LAK with a full core hole on r2SCAN geometries gives an O atom (neighbours Ga at 1.86 Å (which has 4 O), Zn at 2.00 Å (3 O), Zn at 2.06 Å (4 O), In at 2.32 Å (6 O)) in low-density amorphous InGaZnO₄ (4.75 g/cm³) (defect-free, quenched sample 8, 1 eV broadening, energy scale calibrated to ZnO's measured peak) (remark: not checked against measurements; a learned potential made the glass) a height of the only peak in the O K-edge absorption cross-section of 1.17 Mb. r2SCAN with half a core hole gives an O atom (neighbours Zn at 1.95 Å (which has 4 O), Zn at 2.12 Å (4 O), In at 2.19 Å (5 O), In at 2.35 Å (6 O); 2.2 Å from the defect) at an O vacancy (charge +2; the missing O was bonded to 1 In and 4 Zn; nearest metals Zn at 2.0 Å, Zn at 2.1 Å, Zn at 2.3 Å, In at 2.4 Å and Zn at 3.0 Å) in amorphous indium-zinc oxide (1:3 In:Zn) (1 eV broadening, energy scale calibrated to ZnO's measured peak) (remark: not checked against measurements; a learned potential made the glass; includes a lasting rearrangement of the glass) an O K-edge XAS peak cross-section (1st of 2 peaks) of 1.29 Mb and a σ_abs at O K-edge peak 2 of 2 of 1.00 Mb.